Within r²SCAN, lanthanum at the [1-10] tilt Σ3 (112) symmetric coincidence-site-lattice grain boundary in BCC Mo (1 solute atom per 0.73 nm²) (remark: only its sign was checked against measurements) is found to have a Rice-Wang change in the work of separation per solute atom (negative if embrittling) (solute at its most stable site on either fracture surface) of -4.38 eV and a change in the work of separation per area (solute at its most stable site on either fracture surface) of -0.96 J/m².